When the (Be_Al + C_N) complex in 2H-aluminium nitride (charge +1, spin 1/2, about Cs symmetry, nucleus: Al with 3 N at 1.85 to 1.91 Å and 1 C at 2.23 Å, 2.23 Å from the atom with the most spin, mean of 2 alike) is calculated with r2SCAN on HSE06 geometries (remark: this charge is never the stable one), the quadrupole coupling eQVzz/h of ²⁷Al is 11.8 MHz and the net spin on the atom (in its Voronoi cell) is 0.060 electrons.